Calculations on Rh at the Zn position (Rh_Zn) in B4 ZnO (charge +2, spin 1/2, about Cs symmetry, nucleus: Zn with 4 O at 1.92 to 2.09 Å, 3.0 Å from the atom with the most spin, mean of 2 alike) with r2SCAN on HSE06 geometries (remark: the isotropic part lacks core polarization) yield an isotropic hyperfine coupling constant of ⁶⁷Zn of -2.60 MHz and a ⁶⁷Zn anisotropic hyperfine constant b (A∥ = a + 2b) of 0.16 MHz.
With PBEsol, we obtain for tetragonal MoB an a of 3.1027 Å and a c-axis lattice parameter of 16.8818 Å. Experiment gives MoB (I41/amd) a = 3.11, c = 16.97 Å (α, MoB type).
Calculations on a 3-atom Mn cluster on bare TiC(100) (lowest heaped or upright form) with r2SCAN+rVV10 yield a shortest intracluster Mn–Mn distance of 2.60 Å, a nearest-neighbor distance to a surface C atom of 1.97 Å, a cluster charge by Bader (QTAIM) partitioning of 0.80 e, a total Hirshfeld spin moment of the cluster of 4.2 μB and an energy to detach the cluster from the support with its shape held frozen (positive if bound) of 5.04 eV.
Calculations on the Σ5 (310)[001] symmetric tilt coincidence-site-lattice boundary in CsCl-type RhAl with Sn occupying the Al site (0.84 nm² per solute atom) with r2SCAN (remark: not checked against measurements) yield a Rice-Wang change in cleavage work per impurity atom (negative when embrittling), impurity left in place on cleavage of -0.02 eV, an areal change in separation energy caused by the solute, with no solute rearrangement to other sites on the fracture surface of 0.00 J/m^2 and a surface segregation energy from a substitutional site in bulk RhAl, solute left at its as-cleaved site (negative if bound) of -1.61 eV.
With RPBE, we obtain for a carbon dangling bond with three silicon back bonds near the interface between SiO2 and the polar surfaces of 4H-SiC (0.8 Å into the 4H-SiC from interface 2, the C face, (000-1), of 4H-SiC against SiO2, total charge 0, reaction: C-H + HF → C-F + H2) (remark: one path at one site in one model; an end point may not be fully relaxed; not checked against measurements) an energy of the reaction's starting structure, taking the isolated uncharged passivated site plus HF in vacuum as zero of 0.25 eV, a transition-state energy relative to the isolated neutral passivated site and gas-phase HF of 5.39 eV, an EFS relative to isolated neutral passivated site + HF(g) of 2.40 eV and an asymptotic reaction energy (separated reactants to separated products) of 2.04 eV.
With r2SCAN, we obtain for C at the O position complexed with Hf at the Al position (C_O–Hf_Al) in corundum (Al2O3) (lowest-energy structure taken separately for each charge) (remark: not checked against measurements) a trap level Et − Ev (+/0) of 1.99 eV, a pressure coefficient of the (+1/0) transition level relative to the valence band maximum of 2 meV/GPa and a ∂(E_CBM − ε(+1/0))/∂P of 48 meV/GPa.
With HSE06-D3(BJ)//r2SCAN+rVV10, we obtain for the reaction Cu* + H(Me2amd)(g) → Cu vacancy holding 1 H + Cu(Me2amd)(g) (Me2amd = N,N'-dimethylacetamidinate) at a top Cu atom (originally bonded to 1 O) on bare Cu2O(111) (1.24 nm² cell) (remark: r2SCAN+rVV10 missed its lab check on which materials etch; its electronic state is in doubt) an energy change of the overall reaction per etched atom of 3.30 eV.
Calculations on a Ga atom (bonded to 4 O; 3.08 Å from the defect) at interstitial H (charge -1; as H on metal; nearest metals Ga at 1.5 Å, Ga at 2.6 Å, Ga at 2.8 Å, Ga at 3.1 Å and Zn at 3.1 Å) in amorphous oxide of Ga and Zn in the atomic ratio 2:1 with r2SCAN (remark: not checked against measurements; a learned potential made the glass; usually not the lowest form at this charge; includes a lasting rearrangement of the glass; without the cell's charged background, about 0.2 eV higher per unit of positive charge; with the core hole its sign may differ) yield a Ga 1s BE shift (initial state only) vs. mean Ga BE of the defect-free film of -0.33 eV and a defect-induced initial-state shift in the Ga 1s binding energy of the same atom of 0.02 eV.